Computed values

crystal & symmetry & system & theory & result \\
\hline
TeF$_4$ & P2$_1$2$_1$2$_1$ & - & r2SCAN+rVV10 & mean force-constant self-term for Te 495 N/m; mean force-constant self-term for F 139 N/m \\
Ba2CaCuCr2F14 & C2/c & at 300 K & r2SCAN+U & κ$_L$ 1.2 W m-1 K-1; lattice thermal conductivity without isotope scattering 1.2 W m-1 K-1; lattice contribution to the thermal conductivity with 100 nm grains 1.1 W m-1 K-1; thermal diffusivity of the lattice 0.48 mm²/s; isochoric heat capacity Cv 2.60 MJ/(m³ K); heat-capacity-weighted anharmonic phonon linewidth as a percentage of frequency 3.8 \\